First-principles data

- short-circuited CoAl(001)/Al<sub>0.67</sub>Sc<sub>0.33</sub>N(0001)/CoAl(001) capacitor with a wurtzite film and Al-terminated electrodes, 8 cation planes thick, ordered alloy with zigzag chains of the rarer cation, CsCl-type CoAl strained to fit the film, abrupt single-domain model, at the interface that the polarization points toward: r2SCAN+rVV10 (remark: not checked against measurements) areal density of contacts from the film's Al to the electrode's Al 4.8 per nm², shortest length of contacts from the film's Al to the electrode's Al 2.78 Å, mean length of contacts from the film's Al to the electrode's Al 2.80 Å, areal density of contacts from the film's Sc to the electrode's Al 6.0 per nm², shortest length of contacts from the film's Sc to the electrode's Al 3.00 Å, mean length of contacts from the film's Sc to the electrode's Al 3.19 Å
- wurtzite AlN(0001) film sandwiched between two Al(111) electrodes under short-circuit boundary conditions, 6 cation planes thick, fcc Al strained to fit the film, abrupt single-domain model, at the interface that the polarization points toward: r2SCAN+rVV10 (remark: not checked against measurements; an electrode reconstructed) areal density of contacts from the film's Al to the electrode's Al 12.0 per nm², shortest length of contacts from the film's Al to the electrode's Al 2.68 Å, mean length of contacts from the film's Al to the electrode's Al 2.77 Å